Simulation summary

Calculations on Sr2Pd8P (Amm2) with r²SCAN yield a reflectivity (450 nm) of 55 %, a reflectivity (550 nm) of 58 %, a reflectivity (633 nm) of 57 % and a reflectivity (650 nm) of 57 %.

Calculations on Sr3MgRh3 (Cmcm) with r²SCAN yield a reflectivity (450 nm) of 46 %, a reflectivity (550 nm) of 51 %, a reflectivity (633 nm) of 50 % and a reflectivity (650 nm) of 51 %.

With r²SCAN, we obtain for BaLa2Mg9 (R-3m) a reflectivity (450 nm) of 62 %, a reflectivity (550 nm) of 63 %, a reflectivity (633 nm) of 68 % and a reflectivity (650 nm) of 68 %.

Calculations on GdMgAg2 (Fm-3m) with r²SCAN yield a reflectivity (450 nm) of 41 %, a reflectivity (550 nm) of 54 %, a reflectivity (633 nm) of 62 % and a reflectivity (650 nm) of 63 %.

With r²SCAN, we obtain for ordered Ta0.5Nb0.5Mo (Fm-3m) a reflectivity (450 nm) of 54 %, a reflectivity (550 nm) of 52 %, a reflectivity (633 nm) of 56 % and a reflectivity (650 nm) of 57 %.

Calculations on HoRuGa3 (Pm-3m) with r²SCAN yield a reflectivity (450 nm) of 50 %, a reflectivity (550 nm) of 54 %, a reflectivity (633 nm) of 56 % and a reflectivity (650 nm) of 57 %.

With r²SCAN, we obtain for FeCoRh6 (P4/mmm) a reflectivity (450 nm) of 73 %, a reflectivity (550 nm) of 75 %, a reflectivity (633 nm) of 75 % and a reflectivity (650 nm) of 75 %.

Calculations on RhZn2Ge2 (C2/m) with r²SCAN yield a reflectivity (450 nm) of 57 %, a reflectivity (550 nm) of 60 %, a reflectivity (633 nm) of 62 % and a reflectivity (650 nm) of 62 %.

Calculations on WAl6Ge (Pm-3) with r²SCAN yield a reflectivity (450 nm) of 60 %, a reflectivity (550 nm) of 57 %, a reflectivity (633 nm) of 55 % and a reflectivity (650 nm) of 55 %.

Calculations on PdPtAgAl (P4mm) with r²SCAN yield a reflectivity (450 nm) of 53 %, a reflectivity (550 nm) of 58 %, a reflectivity (633 nm) of 68 % and a reflectivity (650 nm) of 68 %.

With r²SCAN, we obtain for Y4PS3 (Pm-3m) a reflectivity (450 nm) of 10 %, a reflectivity (550 nm) of 30 %, a reflectivity (633 nm) of 74 % and a reflectivity (650 nm) of 77 %.

Calculations on SrPdAl4 (Pmma) with r²SCAN yield a reflectivity (450 nm) of 62 %, a reflectivity (550 nm) of 59 %, a reflectivity (633 nm) of 60 % and a reflectivity (650 nm) of 61 %.

With r²SCAN, we obtain for AcRhPO (P4/nmm) a reflectivity (450 nm) of 30 %, a reflectivity (550 nm) of 39 %, a reflectivity (633 nm) of 31 % and a reflectivity (650 nm) of 30 %.

With r²SCAN, we obtain for Na3Sr7Pt2 (Cmmm) a reflectivity (450 nm) of 48 %, a reflectivity (550 nm) of 65 %, a reflectivity (633 nm) of 70 % and a reflectivity (650 nm) of 70 %.

With r²SCAN, we obtain for Sc4Rh2Cu3 (C2/m) a reflectivity (450 nm) of 41 %, a reflectivity (550 nm) of 43 %, a reflectivity (633 nm) of 53 % and a reflectivity (650 nm) of 55 %.

With r²SCAN, we obtain for SrCaMgGa (F-43m) a reflectivity (450 nm) of 68 %, a reflectivity (550 nm) of 64 %, a reflectivity (633 nm) of 61 % and a reflectivity (650 nm) of 60 %.

With r²SCAN, we obtain for PtSbP (P21/c) a reflectivity (450 nm) of 54 %, a reflectivity (550 nm) of 53 %, a reflectivity (633 nm) of 52 % and a reflectivity (650 nm) of 52 %.

With r2SCAN+rVV10, we obtain for Ba5PbI4 (I4/m) a reflectivity (450 nm) of 20 %, a reflectivity (550 nm) of 22 %, a reflectivity (633 nm) of 27 % and a reflectivity (650 nm) of 28 %.

Calculations on SrIrGe (P63/mmc) with r²SCAN yield a reflectivity (450 nm) of 53 %, a reflectivity (550 nm) of 54 %, a reflectivity (633 nm) of 51 % and a reflectivity (650 nm) of 50 %.

Calculations on Sc4C2O (R-3m) with r²SCAN yield a reflectivity (450 nm) of 33 %, a reflectivity (550 nm) of 34 %, a reflectivity (633 nm) of 27 % and a reflectivity (650 nm) of 26 %.

Calculations on FeB-type YCu with r²SCAN yield a reflectivity (450 nm) of 45 %, a reflectivity (550 nm) of 52 %, a reflectivity (633 nm) of 59 % and a reflectivity (650 nm) of 61 %.

With r²SCAN, we obtain for ZrRhZn2 (Pmmn) a reflectivity (450 nm) of 51 %, a reflectivity (550 nm) of 54 %, a reflectivity (633 nm) of 55 % and a reflectivity (650 nm) of 56 %.

With r²SCAN, we obtain for Ba2PdGa7 (P-4m2) a reflectivity (450 nm) of 58 %, a reflectivity (550 nm) of 60 %, a reflectivity (633 nm) of 60 % and a reflectivity (650 nm) of 60 %.

With r²SCAN, we obtain for Ca3Ni2Al7 (R-3m) a reflectivity (450 nm) of 53 %, a reflectivity (550 nm) of 51 %, a reflectivity (633 nm) of 51 % and a reflectivity (650 nm) of 51 %.

With r2SCAN+rVV10, we obtain for CaHfSe3 (P63/mmc) a reflectivity (450 nm) of 33 %, a reflectivity (550 nm) of 32 %, a reflectivity (633 nm) of 28 % and a reflectivity (650 nm) of 27 %.

Calculations on SrPd3Al2 (Cmcm) with r²SCAN yield a reflectivity (450 nm) of 51 %, a reflectivity (550 nm) of 63 %, a reflectivity (633 nm) of 69 % and a reflectivity (650 nm) of 71 %.

Calculations on Pd3ZnB (Cc) with r²SCAN yield a reflectivity (450 nm) of 47 %, a reflectivity (550 nm) of 49 %, a reflectivity (633 nm) of 50 % and a reflectivity (650 nm) of 51 %.

Calculations on Y2Ni12Si7 (P-6) with r²SCAN yield a reflectivity (450 nm) of 45 %, a reflectivity (550 nm) of 48 %, a reflectivity (633 nm) of 53 % and a reflectivity (650 nm) of 54 %.

With r²SCAN, we obtain for TaNb6Ir (Pm-3) a reflectivity (450 nm) of 63 %, a reflectivity (550 nm) of 65 %, a reflectivity (633 nm) of 64 % and a reflectivity (650 nm) of 64 %.

With r²SCAN, we obtain for SrPtZnSi2 (I-4m2) a reflectivity (450 nm) of 47 %, a reflectivity (550 nm) of 43 %, a reflectivity (633 nm) of 35 % and a reflectivity (650 nm) of 35 %.

Calculations on Ba2Ga3Ge5 (P-4m2) with r²SCAN yield a reflectivity (450 nm) of 61 %, a reflectivity (550 nm) of 58 %, a reflectivity (633 nm) of 58 % and a reflectivity (650 nm) of 58 %.

Calculations on Pt3Ga2Sn (P21/m) with r²SCAN yield a reflectivity (450 nm) of 49 %, a reflectivity (550 nm) of 50 %, a reflectivity (633 nm) of 52 % and a reflectivity (650 nm) of 53 %.